DFT results

formula, case, functional, remark, result
bare Ru(0001), "reaction RuO4 → RuO3* + O* at a full inhibitor layer of ethanol (bound by EtOH → C2H5O* + ½ H2; 5.7 per nm²), less one molecule per cell,, 1.57 nm² cell", r2SCAN+rVV10, "not checked against measurements; other bonds change too; the inhibitors move aside, over an unknown barrier", energy of the adsorbed products relative to the separated reactants -5.47 eV
reaction Mo(CH2CHCH2)Cp(CO)2* + H* → Mo(CH2CHCH2)(CO)2* + CpH* on Mo(321), -, RPBE//rev-vdW-DF2, this method puts whole depositions too far uphill, "surface reaction energy ΔE, each adsorbate in its own cell -0.95 eV"
amorphous SiO2 with 4.1 OH per nm², "reaction O-H* + O-ZnMe* → (O)2Zn* + CH4 (later ligand exchange; following O-H* + ZnMe2 → O-ZnMe* + CH4; the grafted Zn is bonded to one O of the surface), 1.45 nm² cell", ωB97M-V//r2SCAN+rVV10, not checked against measurements; one patch of a glass that a learned potential made, "best-site reaction energy, products separated 0.04 eV"